Computed values

r2SCAN+rVV10 gives the reaction N-H* + SiH2I2 → N-SiHI2* + H2 (first ligand exchange) on β-Si3N4(0001) with 6.0 NH2 and 6.0 NH per nm² (1.50 nm² cell) (remark: this method missed its lab check on barriers) an Ea (from the adsorbed state) of 1.49 eV, a transition-state energy relative to the separated reactants of 0.80 eV, a reverse activation barrier Ea,r with respect to the adsorbed products of 1.91 eV and an overall energy barrier including desorption (largest rise from any state to a subsequent one) of 1.49 eV.
harmonic transition-state theory on RPBE//rev-vdW-DF2 gives the H-elimination step cyclo[C(CHCH)CHCHCHCHCH]* → cyclo[C(CHCH)CCHCHCHCH]* + H* on an Mo(321) slab a log10 of the forward rate coefficient in s⁻¹ at 200 °C of 2.5, a log10 of the forward rate coefficient in s⁻¹ at 300 °C of 4.3, a log10 of the forward rate coefficient in s⁻¹ at 400 °C of 5.6 and a log₁₀(k_−1/s⁻¹), reverse step, per site with θ = 1 for each reacting adsorbate, T = 300 °C of 4.0.
binary-encounter-Bethe (BEB) theory on Hartree-Fock orbitals with an ωB97M-V threshold gives gaseous AgO (name: silver monoxide) (remark: not checked against measurements; Hartree-Fock's electronic state may differ from DFT's) a peak electron-impact TICS of 6.59 Å² and an E(σ_max) for electron-impact ionization of 93 eV.
r²SCAN gives w-BeO:Zn with Zn at 16.7% of cation sites (stress-free, Be40Zn8O48 SQS supercell, one configuration) (remark: not checked against measurements) an a of 2.785 Å and a lattice constant c of 4.515 Å.
scalar-relativistic r2SCAN predicts that a pair of neutral N and Sr atoms in vacuum (most stable electronic state found, E = 0 for the dissociated atoms) (remark: not checked against measurements) has an interatomic potential energy U(r) at r = 1 Å of 41.72 eV, an interatomic potential energy U(r) at r = 1.1 Å of 24.41 eV, an interatomic potential energy U(r) at r = 1.2 Å of 14.15 eV, an interatomic potential energy U(r) at r = 1.3 Å of 7.994 eV, an interatomic potential energy U(r) at r = 1.4 Å of 4.198 eV and an interatomic potential energy U(r) at r = 1.5 Å of 1.764 eV.
rev-vdW-DF2 gives the elementary step cyclo[CH2CH2CH2CH2CH]* → cyclo[CH2CH2CH2CHCH]* + H* on the Al/Co-terminated CoAl(110) surface (remark: this method missed its lab check) a forward barrier Ea,fwd, referenced to the adsorbed reactant of 0.03 eV.
ωB97M-V//r2SCAN+rVV10 predicts that the reaction Al(CH3)3(g) + H* → Al(CH3)2* + CH4(g) (exchange with a surface group; the molecule's C atom bonds to the surface group's H atom, and the rest of the molecule stays on the surface) at a surface P atom on H-covered, 2×2-reconstructed InP(001) surface (one H per dimer, 1.39 nm² cell) (remark: not checked against measurements) has an activation barrier from the adsorbed state of 1.18 eV, a transition-state energy relative to the separated reactants of 0.05 eV and an Eb,rev referenced to the adsorbed products of 1.20 eV.
transition-state theory on r2SCAN+rVV10 (no better than guessing on published processes) predicts that the initial uptake of tetrakis(tert-butoxo)hafnium with no inhibitor on bare Cu(111) vs. monoclinic ZrO2(-111) hydroxylated to 4.5 nm⁻² bridging OH (P_prec = 10 Pa) (remark: this method missed its lab check on sticking probabilities; first steps on ideal surfaces, not a film's selectivity; this approach missed its lab check on selectivity) has a base-10 logarithm of the uptake rate on Cu(111) relative to ZrO2 at 150 °C of 0.0 and a base-10 logarithm of the uptake rate on Cu(111) relative to ZrO2 at 250 °C of -1.0.
PBE0-D3(BJ)//ωB97X-D3(BJ) gives dissociative electron capture by gaseous C3H8 to form the C2H5⁻ anion and neutral CH3 (parent molecule: propane) (remark: not checked against measurements) a thermochemical onset at 0 K of 4.04 eV.
ωB97M(2) with measured sublimation enthalpies predicts that the reaction RhCp(CO)2(g) + 19/4 H2O2(g) → Rh(s) + 3/4 CpH(g) + 13/4 CO2(g) + 5 H2O(g) (remark: the same calculation in ωB97M-V missed its lab check) has a heat of reaction at 298 K (ΔH) of -16.20 eV.
r2SCAN+rVV10 gives a rearranged form of bare monoclinic HfO2(001), after adsorbing 17.1 HF per nm² (1.05 nm² cell) (remark: a rebuilt layer, which a real surface needn't reach) a HOMO level of the slab's upper half relative to vacuum of -7.13 eV and a LUMO energy of the top half of the slab with respect to the vacuum level of -2.08 eV.
HSE gives Y_C in carbon (Fd-3m, no. 227) (most stable configuration of each charge state) a hydrostatic strain-induced shift in formation energy for charge state q = 0 at ΔV/V = -1.5% of 746 meV, a hydrostatic strain-induced shift in formation energy for charge state q = 0 at ΔV/V = +1.5% of -732 meV, a formation energy relative to the unstrained crystal at -2% biaxial strain in the (001) plane, most stable orientation, defect charge 0 of 1684 meV, a formation energy relative to the unstrained crystal at +2% biaxial strain in the (001) plane, most stable orientation, defect charge 0 of -1786 meV, a formation energy at -1% strain under [110] uniaxial stress relative to the unstrained crystal, charge state 0, energetically most favourable orientation of 265 meV and a formation energy at +1% strain under [110] uniaxial stress relative to the unstrained crystal, charge state 0, energetically most favourable orientation of -594 meV.
r2SCAN on HSE06 geometries gives N_i in ordered Hf0.5Zr0.5O2 (Pc, no. 7) (polar orthorhombic phase, Hf and Zr in alternate (001) planes, charge 0, spin 1/2, about C1 symmetry, nucleus: O with 1 N at 1.34 Å, 2 Zr at 2.10 to 2.16 Å and 1 Hf at 2.74 Å, 1.34 Å from the atom with the most spin) a ¹⁷O CQ of -9.68 MHz and a net unpaired spin inside the atomic Voronoi polyhedron of 0.183 electrons.
HSE06 ΔSCF on r2SCAN+rVV10 geometries predicts that an O atom (in H5HfO3Si; bonded to Si and Hf) of the adsorbed product of the step Hf-O-H* + SiH3(NiPr2) → Hf-O-SiH3* + HNiPr2 (earlier: HfCl4 binds at O-H and loses Cl as HCl, then H2O replaces the grafted group's Cl with OH, releasing HCl (three times)) on α-cristobalite SiO2(101) with 4.9 single silanols per nm² (coverage 0.61 per nm²) (remark: not checked against measurements; the product may have lower forms) has a XPS chemical shift of O 1s vs. O bonded to 2 H in H2O(g) of -2.81 eV.
B3LYP-D4/C-PCM gives the intermediate in the aqueous cleavage of the Si-H bond of Si(OSiH3)2(SiH3)-H (a cluster model of silicon's native oxide) by HF (3 further explicit waters, etchant at 1 mol/L, associative path; at this point: adduct) a Si–H distance to the leaving group of 1.488 Å, a new-bond length d(Si–F) of 1.763 Å and a new bond–leaving group bond angle of 89 °.
ωB97M-V//ωB97X-D3(BJ) gives loss of neutral N2 from gas-phase Ru(N2)⁺ to give Ru⁺ (remark: not checked against measurements; an atom's spin-orbit lowering may be too small) a fragmentation energy at 0 K of 0.66 eV.
r2SCAN on r2SCAN+rVV10 geometries predicts that one CH4 molecule in Si4O5N2 (amorphous) (most stable site in a single supercell, center 2.84 Å from the nearest unperturbed host atom, shortest guest–host distance d(H–O) = 2.54 Å) (remark: not checked against measurements; a learned potential made the glass) has an E_sol (vs. free gas, < 0 if bound) of 0.22 eV.
RPBE//r2SCAN+rVV10 predicts that Cl-adsorbed Al(100) (θ = 12.6 Cl/nm², initially adsorbate-free surface) (A = 1.27 nm² per surface cell) (remark: a rebuilt layer, which a real surface needn't reach; r2SCAN+rVV10 missed its lab check on level shifts) has an electron work function of 5.52 eV and a Φ(modified) − Φ(unmodified) of 1.28 eV.
r2SCAN+rVV10 predicts that scandium and tungsten co-doped HfO2, monoclinic P21/c polymorph, 6.25% and 3.12% of cation sites respectively (stress-free, Hf29Sc2WO64 SQS supercell, one configuration) (remark: not checked against measurements) has a Hill-averaged bulk modulus of 186 GPa and a G_VRH of 102 GPa.
HSE predicts that a Si•(O₂Si) dangling bond near the Si(110)/SiO2 boundary (1.4 Å into the amorphous SiO2 from interface 1, total charge +1, reaction: Si-H + H on an anion → bare Si + H2) (remark: one path at one site in one model; this method missed its lab check) has an E(initial) w.r.t. isolated neutral DB + gas-phase H2 + hole at E_VBM(Si) of -0.79 eV, a transition-state energy relative to the isolated neutral dangling bond, gas-phase H2 and a hole at the Si valence-band maximum of -0.34 eV and a ΔE of the final state (reference: dangling bond alone at q = 0, free H2, one hole at the Si VBM) of -0.67 eV.
ωB97M-V/SMD//B3LYP-D4 gives HBr attack on a TaO(OH)2-OTaO(OH)2 cluster representing Ta2O5 with Ta–O bond rupture in aqueous medium (3 additional explicit water molecules, 1 M preassociated etchant, incoming ligand binds to the metal first) (remark: this method missed its lab check; includes the metal's uptake of water; the metal may hold too few waters; forms with a further bridge, which can be much lower, were left out) a relative electronic energy of the pre-reactive complex (separated reactants set to zero) of -158.5 kJ/mol, an electronic energy of the first saddle point (Ta–Br bond formation) measured from the separated reactants of -119.2 kJ/mol, an electronic energy of the pre-cleavage intermediate bearing a new non-water ligand on the metal, referenced to the free reactants of -149.3 kJ/mol, a TS2 electronic energy (Ta-O bond breaks, vs. free reactants) of -107.3 kJ/mol and an electronic energy of the exit-channel complex relative to the separated-reactant asymptote of -118.7 kJ/mol.
rev-vdW-DF2//r2SCAN+rVV10 predicts that the reaction Si(nPr)(OMe)3 → Si(nPr)(OMe)2* + OMe* (Si(nPr)(OMe)3 = trimethoxy(propyl)silane) on bare C54-TiSi2(001) slab (slab cell with a surface area of 1.57 nm²) (remark: r2SCAN+rVV10 missed its lab check on barriers; the slab has a lower form) has a transition-state energy relative to the separated reactants of -2.02 eV.
HSE06 on r2SCAN geometries gives an O atom (bonded to 2 In and 1 Zn at 1.89 to 2.03 Å) in amorphous oxide with a metal composition of In:Ga:Zn = 5:1:6 (pristine, quenched model 3) (remark: such values missed their lab check; a learned potential made the glass) a nuclear quadrupole coupling constant C_Q of ¹⁷O of 5.68 MHz.
rev-vdW-DF2 gives Co(C2H4) on Co(0001) (remark: this method missed its lab check) a formation energy w.r.t. Co(s) + CH4(g) + H2(g) of 2.17 eV.